Simulation summary

At the hybrid DFT (HSE06) level, fluorine at an interstitial site (F_{i}) in monoclinic YAl3N4 (space group Cm, monoclinic) (ordered alloy) (remark: the guest may have taken a host atom's site; this charge state isn't settled) shows a d_min(F–Al), q = +3 of 1.91 Å.